According to r²SCAN+rVV10, an S vacancy with added NH near the interface of amorphous SiO2 on monolayer MoS2 (1.5 Å into the monolayer MoS2 from interface 1) (remark: one site in one model; a broken-symmetry spin state; not checked against measurements) has a binding energy (positive if bound) relative to a free NH radical (Fermi level at the CBM of monolayer MoS2) of 6.00 eV. According to HSE06 hybrid DFT, an O vacancy with added NH near the interface of amorphous Al2O3 on amorphous SiO2 (within non-crystalline Al2O3, 1.2 Å from interface no. 1) (remark: one site in one model; a nearby site is lower; a lower state of another sort isn't counted; includes a wider rearrangement of the stack; a lower structure may be missing; not checked against measurements) has an E_b(NH) (free-radical reference, E_F at mid-gap of a-Al2O3, positive if bound) of 4.95 eV. At the HSE06 hybrid DFT level, an O vacancy with added NH near the interface of amorphous SiO2 on amorphous InGaZnO4 (within non-crystalline SiO2, 0.3 Å from interface no. 1) (remark: one site in one model; a nearby site is lower; a lower state of another sort isn't counted; the passivant doesn't stay bonded at the defect; includes a wider rearrangement of the stack; an unsure charge correction; not checked against measurements) shows a BE w.r.t. free NH radical (E_F at amorphous InGaZnO4 VB maximum, positive = bound) of 8.40 eV. At the r2SCAN meta-GGA level, an O vacancy with added NH near the interface of amorphous HfO2 on amorphous SiO2 (1.2 Å into the amorphous HfO2 from interface 1) (remark: one site in one model; a nearby site is lower; a lower state of another sort isn't counted; a lower structure may be missing; not checked against measurements) shows an E_b(NH) (free-radical reference, E_F at mid-gap of a-HfO2, positive if bound) of 5.47 eV. According to HISS, an O vacancy with added NH near the interface of amorphous Al2O3 on β-Ga2O3(-201) (within non-crystalline Al2O3, 1.1 Å from interface no. 1) (remark: one site in one model; the passivant doesn't stay bonded at the defect; not checked against measurements) has an energy released on binding a free NH radical (positive if bound), charge +1 throughout of 5.40 eV. At the HISS level, an O vacancy with added NH near the interface of amorphous HfO2 on amorphous In2O3 (0.0 Å into the amorphous HfO2 from interface 1) (remark: one site in one model; a lower state of another sort isn't counted; a lower structure may be missing; the passivant doesn't stay bonded at the defect; the defect moves or rebonds away from this site; its depth differs with its charge; not checked against measurements) shows an E_b(NH) (free-radical reference, E_F at mid-gap of a-In2O3, positive if bound) of 4.55 eV. According to HSE06 hybrid DFT, an O vacancy with added NH near the interface of SiO2 on the polar faces of 4H-SiC (0.7 Å inside the amorphous SiO2 layer from interface 2, which it forms with the C face ((000-1)) of 4H-SiC) (remark: one site in one model; its rebonding leaves an atom further out short of a bond; not checked against measurements) has an energy released on binding a free NH radical (positive if bound), charge -1 throughout of 4.46 eV. According to HISS, an O vacancy with added NH near the interface of amorphous Al2O3 on amorphous InGaZnO4 (within non-crystalline InGaZnO4, 0.7 Å from interface no. 2) (remark: one site in one model; a lower structure may be missing; the passivant doesn't stay bonded at the defect; includes a wider rearrangement of the stack; an unsure charge correction; not checked against measurements) has a BE w.r.t. free NH radical (E_F at amorphous InGaZnO4 VB maximum, positive = bound) of 8.15 eV.